First-principles data

With r²SCAN, we obtain for Y3ZrAl8 (R3m) a calculated bandgap energy of 0.00 eV.
With r²SCAN, we obtain for ScZrZn17 (R3m, no. 160) an electronic density of states at the Fermi level N(E_F) of 0.20 per eV per atom.
Calculations on Ba3As2S8 (P21/c, no. 14) with r²SCAN+rVV10 yield an atomic volume of 26.8 A^3/atom.
With r²SCAN, we obtain for LiCa2CuN2 (P42/mnm, no. 136) a size of the Ca NMR quadrupolar coupling C_Q of 2.43 MHz, a highest NQR transition frequency for Ca of 0.521 MHz, an electric field gradient V_zz at Cu of -13.4 ×10²¹ V/m², an asymmetry parameter η of the Cu EFG tensor of 0.19, a size of the Cu NMR quadrupolar coupling C_Q of 71.5 MHz and a highest NQR transition frequency for Cu of 35.9 MHz.
With r²SCAN, we obtain for Ga2O3 (R-3, no. 148) an electric field gradient V_zz at O of -5.24 ×10²¹ V/m², an asymmetry parameter η of the O EFG tensor of 0.41, a size of the O NMR quadrupolar coupling C_Q of 3.24 MHz and a highest NQR transition frequency for O of 0.944 MHz.
Calculations on Y2ON (C2/c, no. 15) with HSE yield a calculated bandgap energy of 0.00 eV.
With r²SCAN, we obtain for HfTi2AlC (P4/mmm, no. 123) an average interband contribution to Im(ε) in the 800–2500 nm range of 17.
With r²SCAN, we obtain for CuSnAs2 (Pmn21) a Cu–As nearest-neighbor distance of 2.35 Å and a Sn–As nearest-neighbor distance of 2.61 Å.
Calculations on La2AuAl6Ge4 (R-3m) with r²SCAN yield an interband part of Im ε(ω) at a photon energy of 3 eV of 17 and an interband part of Im ε(ω) at a photon energy of 5 eV of 9.8.
Calculations on Ba3AlP3 (Pnma, no. 62) with r²SCAN+rVV10 yield a mean Ba Bader volume of 28.4 Å^3, a mean Al Bader volume of 8.3 Å^3 and a mean P Bader volume of 38.3 Å^3.
With r²SCAN+U, we obtain for BaSnVF6 (P1, no. 1) a V magnetic moment of 2.21 μB.
Calculations on K2SnAs2 (Ibam, no. 72) with r²SCAN+rVV10 shifted to the HSE06 gap yield a calculated absorption onset relative to the band gap of 0.36 eV, a direct absorption onset at α = 10 μm⁻¹ of 2.41 eV, an α_direct at λ = 589 nm of 1.7 per μm and a η_max of an ideal 0.5 μm thick solar cell (direct transitions only) of 18.0 %.
Calculations on Ti2FeRu (Fm-3m, no. 225) with r²SCAN yield a n(Ti 3d) per atom summed over filled states of 2.8, a mean energy of the filled titanium 3d states measured from the Fermi level of -2.61 eV, a n(Fe 3d) per atom summed over filled states of 7.0, a mean energy of the filled iron 3d states measured from the Fermi level of -1.90 eV, a n(Ru 4d) per atom summed over filled states of 7.4 and a mean energy of the filled ruthenium 4d states measured from the Fermi level of -3.28 eV.
With r²SCAN, we obtain for Ti2AuAl3 (R-3m, no. 166) an interband part of Im ε(ω) at a photon energy of 3 eV of 11 and an interband part of Im ε(ω) at a photon energy of 5 eV of 17.
With r²SCAN+rVV10, we obtain for Ba8NiAg2 (C2/m) a net magnetic moment μ of 0.02 μB per atom.
Calculations on HgC4N2H4Cl2 (Imma) with HSE yield a calculated smallest direct band-gap energy E_g,dir of 3.57 eV, a calculated E_g (with SOC) of 3.39 eV and a calculated min. direct gap (incl. SOC) of 3.54 eV.
Calculations on GaTeS3 (P21/c, no. 14) with r²SCAN+rVV10 yield a stiffness coefficient c46 of -0.9 GPa.
Calculations on Mg2PdSn2 (C2/m, no. 12) with r²SCAN yield a bulk resistivity times mean free path along the axis where the product is largest of 30.7 ×10⁻¹⁶ Ω m².
With r²SCAN, we obtain for Ba8RhPt2Sn (Cmmm, no. 65) a n(Ba 5p) per atom summed over filled states of 6.0, a mean energy of the filled barium 5p states measured from the Fermi level of -14.15 eV, a n(Rh 4d) per atom summed over filled states of 9.1, a mean energy of the filled rhodium 4d states measured from the Fermi level of -1.68 eV, a n(Pt 5d) per atom summed over filled states of 9.6 and a mean energy of the filled platinum 5d states measured from the Fermi level of -2.84 eV.
With r²SCAN+rVV10, we obtain for Ba2UTe4 (Pbam, no. 55) a net magnetic moment μ of 0.00 μB per atom.
Calculations on ZnInGaTe2S2 (P1) with r²SCAN+rVV10 yield a stiffness coefficient c44 of 34.6 GPa, a stiffness coefficient c55 of 32.3 GPa, a stiffness coefficient c66 of 26.3 GPa, a stiffness coefficient c14 of -0.2 GPa, a stiffness coefficient c15 of 0.4 GPa and a stiffness coefficient c16 of 0.9 GPa.
Calculations on InVF4 (C2/c, no. 15) with r²SCAN+U yield a bulk modulus K of 34 GPa.
Calculations on Ti5NbMn6 (Immm, no. 71) with r²SCAN yield a μ_0M_s of 0.30 T and an electron spin polarisation at ε_F of -77 %.
Calculations on Nb5Cu4Ge4 (I4/m, no. 87) with r²SCAN yield an average Nb Bader charge of 0.88 e, an average Cu Bader charge of -0.14 e and an average Ge Bader charge of -0.97 e.
Calculations on Co(CH4N2S)2(SCN)2 (P-1, no. 2) with r²SCAN+rVV10 yield an electric field gradient V_zz at Co of 11.5 ×10²¹ V/m², an asymmetry parameter η of the Co EFG tensor of 0.66, a size of the Co NMR quadrupolar coupling C_Q of 117 MHz and a highest NQR transition frequency for Co of 23.8 MHz.
Calculations on CrTa2SeS5 (Cm, no. 8) with r²SCAN+rVV10 (remark: metallic, and in good metals electrons carry most of the heat) yield a bulk/shear modulus ratio of 1.72, a v_l of 3.64 km/s, a transverse acoustic velocity of 2.08 km/s, a mean acoustic wave velocity of 2.31 km/s, a θ_D of 256 K and a minimum phonon thermal conductivity of 0.60 W/m·K.
With r²SCAN, we obtain for TiNb2Rh3 (Cmmm, no. 65) a lightness (L*) of 80, a redness (a*) of 0.00, a CIELAB yellow-blue coordinate b* of 1 and a C*_ab of 1.
With r²SCAN, we obtain for Ba2RhPtGa6 (R-3m) a n(Ga 4s) per atom summed over filled states of 1.2, a mean energy of the filled gallium 4s states measured from the Fermi level of -6.52 eV, a n(Ga 4p) per atom summed over filled states of 2.3 and a mean energy of the filled gallium 4p states measured from the Fermi level of -3.16 eV.
With r²SCAN, we obtain for Y2AgAu2 (P4/mbm) an interband part of Im ε(ω) at a photon energy of 0.5 eV of 74, an interband part of Im ε(ω) at a photon energy of 0.75 eV of 45, an interband part of Im ε(ω) at a photon energy of 1 eV of 24, an interband part of Im ε(ω) at a photon energy of 1.25 eV of 20, an interband part of Im ε(ω) at a photon energy of 1.5 eV of 19 and an interband part of Im ε(ω) at a photon energy of 2 eV of 9.9.
With r²SCAN, we obtain for BiMg2ScO6 (R3) a bulk/shear modulus ratio of 1.78, a v_l of 6.82 km/s, a transverse acoustic velocity of 3.86 km/s, a mean acoustic wave velocity of 4.29 km/s, a θ_D of 566 K and a minimum phonon thermal conductivity of 1.6 W/m·K.
With r²SCAN, we obtain for Ca3Ag5 (P-62m, no. 189) a lightness (L*) of 87, a redness (a*) of 4, a CIELAB yellow-blue coordinate b* of 3 and a C*_ab of 5.
With r²SCAN+rVV10, we obtain for Na2AcPaSe4 (P2/m) a magnitude of the Pa spin magnetic moment with spin-orbit coupling of 1.30 μB.